Simulation summary

At the PET-OMat-S (machine-learned potential) level, MoCrC2S2 (P2/m) shows a lowest optical phonon at the zone centre (negative if imaginary) of -342.0 cm⁻¹.

At the DFT-PBEsol level, Rb2PbO2 (P212121) shows a lowest optical phonon at the zone centre (negative if imaginary) of 25.68 cm⁻¹.

At the DFT-PBEsol level, Cu3Zn2S5 (I4/mmm) shows a lowest optical phonon at the zone centre (negative if imaginary) of 54.54 cm⁻¹.

According to DFT-r2SCAN, CuPt-ordered InGaSb2 (under biaxial strain of +1.5% in the (0001) plane) has a lowest optical phonon at the zone centre (negative if imaginary) of 40.65 cm⁻¹.

At the PBE+D3(BJ) level, WMoSe4 (P-6m2) (+3.6% biaxial strain in the (0001) plane, other dimensions held) shows a lowest optical phonon at the zone centre (negative if imaginary) of 24.00 cm⁻¹.

According to PET-MAD-S 1.6 (machine-learned potential), Hf2ZrC2N (P3m1) has a lowest optical phonon at the zone centre (negative if imaginary) of 105.0 cm⁻¹.

At the MACE-MPA-0 (machine-learned potential) level, Ta3Nb3Si4 (Amm2) shows a lowest optical phonon at the zone centre (negative if imaginary) of 90.54 cm⁻¹.

According to PBE+D3(BJ), SbBr3 (antimony tribromide) (C2/m) (uniaxially strained by -2.4% along [100]) has a lowest optical phonon at the zone centre (negative if imaginary) of 20.17 cm⁻¹.